{"compound": "trigonal HgGeTe", "space_group": "P3m1", "method": "HSE06+D3", "magnetization M [μB/atom]": 0.0}
{"compound": "monoclinic zirconium tritelluride", "space_group": "P21/m", "method": "r²SCAN+rVV10", "E_exf [meV/Å^2]": 23.9, "exfoliation energy E_exf (dispersion term omitted) [meV/Å^2]": 6.61}